[LDA] ThIrSn (11-21) [P-62m, hexagonal]: surface formation energy = 1.39 J/m2
[r2SCAN] LiBi3S5 [C2/m]: high-frequency dielectric constant ε∞ = 11.34
[Boltzmann equation in PET-MAD, on a structure that the potential relaxed and DFT didn't] Sc2Hf4Zr4Co9CuBi10 [P-4, tetragonal], temperature: 300: average lattice thermal conductivity at 300 K from the Boltzmann transport equation with a machine-learned potential = 7.01 W/(m·K), BTE-calculated κ_latt in the direction of easiest heat flow at 300 K (ML interatomic potential) = 8.67 W/(m·K), MLIP-BTE phonon thermal conductivity at 300 K, minimised over all directions = 6.18 W/(m·K), max/min LTC anisotropy at 300 K (MLIP-BTE) = 1.40, MLIP-BTE average κ_lat at 300 K with no isotope scattering = 7.04 W/(m·K), average fractional linewidth Γ/ω at T = 300 K from the phonon BTE with an ML potential = 0.63 %
[r2SCAN+rVV10] Cd4AsI5 [P3m1]: ΔHf = -0.53 eV per atom
[HSE06] AcAs [Fm-3m, cubic]: net magnetization = 0.00 μ_B/atom
[PBEsol] Co2InP (012) [Pmmn, orthorhombic], NM calculation: work function = 4.43 eV
[r2SCAN+rVV10] Na3Se4 [Pm, monoclinic]: calculated density = 3.61 g/cm³, E_compound − E_competing phases = 32 meV/atom, E_coh per atom = 2.86 eV per atom
[r2SCAN] Sc2FeCu [Fm-3m, cubic]: volume = 16.4 Å3/atom